Simulation summary

Compound; System; Functional; Remark; Result
(110) surface of tantalum carrying 3.3 Br per nm² on the terrace; etch step *TaBr3 + *Br → TaBr4(g) (the Ta is an adatom, and takes Br from the terrace), periodic surface cell, 1.23 nm² in area; RPBE//r2SCAN+rVV10; "not checked against measurements; the open-shell product is less sure"; "ΔE_rxn (to separated products) 2.86 eV; desorption energy of the gaseous product from its lowest adsorbed form found 2.80 eV"
methyl-terminated amorphous SiO2 with residual OH (2.8 Si-CH3 and 1.4 OH per nm²), a model of SiOCH; "reaction Ru(PhEt)(Et-chd) → Ru(PhEt)* + Et-chd (Ru(PhEt)(Et-chd) = (1-ethyl-1,4-cyclohexadiene)(ethylbenzene)ruthenium) at a full inhibitor layer of (dimethylamino)trimethylsilane (bound by SiMe3(NMe2) + H* → SiC3H9* + C2H7N; 0.7 per nm²), 1.45 nm² of surface per supercell"; optB88-vdW//r2SCAN+rVV10; "not checked against measurements; one patch of a glass that a learned potential made; the slab may have a lower form"; E(separated products) − E(separated reactants) 3.05 eV